Computed values

At the PBEsol level, ThHfPd6 in #194 shows a theoretical energy band gap of 0.0 eV.
At the PBEsol level, a neutral aluminum-on-platinum antisite defect (AlPt) in RuCo2PtAl4 in #65 (biaxially strained by -1.5% in the (001) plane (tetragonal {100}), cell of 32 atoms) shows a mean outward NN displacement Δr around the defect of 0.011 Å and a greatest distance moved by any host atom of 0.130 Å.
According to PBE+rVV10L, Ta4C3 in #160 has a density of states within about 0.4 eV of the Fermi energy of 0.299 states/eV per atom.
According to LDA, the (11-20) surface of AgCu in P3m1 (6.9 Å film) has a work function Φ of 4.7 eV.